When Ba2Sr3Al9 (space group R-3m) is calculated with r2SCAN, the number of electrons in occupied 5p states per Ba atom is 5.9, the DOS-weighted average of E − E_F over occupied Ba 5p states is -13.64 eV, the number of electrons in occupied 3p states per Al atom is 2.5 and the DOS-weighted average of E − E_F over occupied Al 3p states is -2.28 eV.
We ran r²SCAN+rVV10 on Sr2HfS4 (space group P21/m, No. 11) and found that its number of electrons in occupied 5d states per Hf atom is 2.8, its number of electrons in occupied 3p states per S atom is 5.0 and its centroid of the occupied S 3p PDOS (E_VBM = 0) is -1.67 eV.